compound & symmetry & theory & distance to the next valence band [eV] \\
\hline
C6H7NS & Pc & r2SCAN+rVV10 & 0.00 \\